First-principles data

RPBE//r²SCAN+rVV10 predicts that the etch step (*Ge)GeF3 + HCl(g) → *GeH + GeClF3(g) (HCl breaking the last Ge-Ge back bond; once the site has reacted with 2 F2) on Ge(100)-(2×1), with one F on each dimer atom (1.28 nm² cell) (remark: r2SCAN+rVV10 missed its lab check on barriers; other bonds change too) has an intrinsic activation barrier (referenced to the adsorbed reactants) of 1.53 eV and a transition-state energy minus the sum of the isolated reactant energies of 1.76 eV.
HSE06-D3(BJ)//r²SCAN+rVV10 with a ωB97M-V cluster correction gives the reaction O-H* + SiMe2Cl2 → O-SiMe2Cl* + HCl (first ligand exchange) on OH-functionalized amorphous SiO2 (4.1 groups/nm²) (lateral cell size 1.45 nm²) (remark: r2SCAN+rVV10 missed its lab check on barriers; one patch of a glass that a learned potential made) a transition-state energy above the adsorbed reactants of 1.40 eV, an energy of the activated complex with the isolated reactants taken as zero of 0.50 eV, a reverse activation barrier E_a,r with respect to the adsorbed products of 1.20 eV and an overall energy barrier including desorption (largest rise from any state to a subsequent one) of 1.40 eV.
HSE06-D3(BJ)//r²SCAN+rVV10 predicts that the etch step (*N)2(*NH)Si(NH2) + HF(g) + NH3(g) → (*N)2(*NH)SiF + NH3(g) + NH3(g) (HF replacing NH2, with NH3 as the proton's relay) on amorphous Si3N4 with NH2 and NH surface densities of 4.3 and 4.3 nm⁻² (Si site with initial Si-N bond lengths of 1.71, 1.71, 1.81 and 1.85 Å, cleavage of the 1.71 Å bond, 1.16 nm² surface cell) (remark: r2SCAN+rVV10 missed its lab check on barriers; a proton is already shared or passed in the adsorbed state; its edge-sharing tetrahedra may be unusually reactive; one patch of a glass that a learned potential made; one site of one small amorphous model; the surface is metastable, as it has a lower form) has an intrinsic activation barrier (referenced to the adsorbed reactants) of 1.25 eV.
rev-vdW-DF2 on r²SCAN+rVV10 geometries gives the reaction Si-O + NH3 → Si-NH2 + H-O of one molecule with one Si-O bond in amorphous Zn2SiO4 network (arithmetic mean across 3 typical bonds) (remark: barely checked against measurements; a learned potential made the glass; probably about 0.2 eV too low, to judge by coupled cluster on molecules; the search is unsure in glasses with a metal; at some sites the attacked bond doesn't fully break; includes the molecule's move from another atom, where it may react more easily; at some sites a higher saddle may lie on the way) an energy barrier relative to the most stable pre-reaction complex at the bond of 1.53 eV.